Calculated properties

| formula | symmetry | case | functional | surface energy γ [J m-2] |
|---|---|---|---|---|
| Hf2NbGe | P4/mmm | (110) surface, 9.8 Å film | GGA-PBEsol | 1.9 |